Computed values

* Ba2Sb (I4/mmm), -1.5% uniaxial strain along [110]: HSE03 (remark: doubtful) density of states within about 0.2 eV of the Fermi energy 0.444 states/eV per atom
* Ti2NbGe6 (#21): DFT (PBEsol) density of states within about 0.2 eV of the Fermi energy 0.349 states/eV per atom, VRH shear modulus G 108.7 GPa, modulus of elasticity (Hill average) 258.7 GPa, Poisson's ratio (Hill) 0.190, longitudinal wave speed cL in a polycrystal 6.197 km/s, transverse sound velocity vt of the polycrystalline aggregate 3.836 km/s
* BaNi2P2 (I4/mmm): AM05 density of states within about 0.2 eV of the Fermi energy 0.718 states/eV per atom
* Ti4In3 (#191): rMS-RPBEl density of states within about 0.2 eV of the Fermi energy 0.507 states/eV per atom
* VTa (#129): DFT-LDA density of states within about 0.2 eV of the Fermi energy 1.479 states/eV per atom, average Fermi velocity 4.086 10⁵ m/s
* HfIrGa (#216): HSE06 hybrid DFT density of states within about 0.2 eV of the Fermi energy 1.246 states/eV per atom, average Fermi velocity 3.172 10⁵ m/s
* YVN2 (#166), using the YTaN2 cell parameters: optB88-vdW density of states within about 0.2 eV of the Fermi energy 0.598 states/eV per atom, average Fermi velocity 2.487 10⁵ m/s
* BaAg2Sn (#166): r2SCAN meta-GGA density of states within about 0.2 eV of the Fermi energy 0.289 states/eV per atom, average Fermi velocity 7.478 10⁵ m/s, direction-averaged Drude plasma frequency 4.061 eV, in-plane Drude plasma frequency 4.728 eV, c-axis Drude plasma frequency 2.184 eV, direction-averaged ρλ 24.45 10⁻¹⁶ Ω m²
* Ag2HgPbS2Te2 (#42): DFT (PBEsol) density of states within about 0.2 eV of the Fermi energy 0.410 states/eV per atom
* SrYPt2 (#38): DFT (PBEsol) density of states within about 0.2 eV of the Fermi energy 0.468 states/eV per atom, average Fermi velocity 4.967 10⁵ m/s, VRH shear modulus G 29.58 GPa, modulus of elasticity (Hill average) 78.28 GPa, direction-averaged Drude plasma frequency 3.998 eV, direction-averaged ρλ 18.45 10⁻¹⁶ Ω m²
* Zr2AuC (#194): HSE06 hybrid DFT density of states within about 0.2 eV of the Fermi energy 0.736 states/eV per atom
* beta-Sn, -1.2% uniaxial deformation along [100]: r2SCAN meta-GGA density of states within about 0.2 eV of the Fermi energy 0.437 states/eV per atom, average Fermi velocity 13.30 10⁵ m/s, direction-averaged Drude plasma frequency 9.066 eV, direction-averaged ρλ 8.713 10⁻¹⁶ Ω m², tension-positive uniaxial stress -0.326 GPa
* Ti2InN MAX phase: AM05 density of states within about 0.2 eV of the Fermi energy 0.544 states/eV per atom
* Zn2Cu (#129): MGGAC density of states within about 0.2 eV of the Fermi energy 0.208 states/eV per atom
* LaNiRuSi2 (I-4m2): HSE06 hybrid DFT density of states within about 0.2 eV of the Fermi energy 0.292 states/eV per atom, VRH shear modulus G 90.78 GPa, modulus of elasticity (Hill average) 221.2 GPa, elastic stiffness coefficient c11 266.3 GPa, elastic stiffness coefficient c12 98.85 GPa, elastic stiffness coefficient c13 86.35 GPa
* MgTi2Sn (#123): OFR2 density of states within about 0.2 eV of the Fermi energy 0.944 states/eV per atom, average Fermi velocity 3.130 10⁵ m/s
* Ta3Nb2Ag (#123): DFT (PBEsol) density of states within about 0.2 eV of the Fermi energy 0.927 states/eV per atom, VRH shear modulus G 55.31 GPa, modulus of elasticity (Hill average) 150.9 GPa, elastic stiffness coefficient c11 259.1 GPa, elastic stiffness coefficient c12 168.6 GPa, elastic stiffness coefficient c13 142.3 GPa
* Mn2CdGe (#107): r2SCAN+rVV10 (remark: doubtful: the cells may be in different spin or electronic states, so their differences needn't come from the stated change) density of states within about 0.2 eV of the Fermi energy 0.511 states/eV per atom, average Fermi velocity 2.453 10⁵ m/s
* RhZnSn (#216): SCAN+rVV10 density of states within about 0.2 eV of the Fermi energy 0.475 states/eV per atom, average Fermi velocity 8.799 10⁵ m/s
* ScZrZn (P4/nmm): DFT (PBEsol) density of states within about 0.2 eV of the Fermi energy 0.946 states/eV per atom, VRH shear modulus G 42.28 GPa, modulus of elasticity (Hill average) 108.8 GPa, elastic stiffness coefficient c11 131.5 GPa, elastic stiffness coefficient c12 53.29 GPa, elastic stiffness coefficient c13 71.67 GPa
* BaNa2La (#123): MS1 density of states within about 0.2 eV of the Fermi energy 1.268 states/eV per atom
* Cd2AuAg (#225): HSE06 hybrid DFT density of states within about 0.2 eV of the Fermi energy 0.220 states/eV per atom, average Fermi velocity 16.57 10⁵ m/s
* Ir2Au (#227): PBEsol+SOC density of states within about 0.2 eV of the Fermi energy 1.516 states/eV per atom, largest single-site spin moment (m_max) 0.005 μB
* MgTaNi2 (P4/mmm): OFR2 density of states within about 0.2 eV of the Fermi energy 0.554 states/eV per atom, average Fermi velocity 3.989 10⁵ m/s